DFT results

r2SCAN meta-GGA run on NbSiC2 (11-20) surface (P3m1, no. 156), film thickness 6.4 Å (remark: doubtful: it includes the strain energy of another functional's geometry) finished: E_surf = 2.03 J/m^2
DFT (PBEsol) run on In3GaN4 (C2/m) finished: E_form = 0.09 eV/atom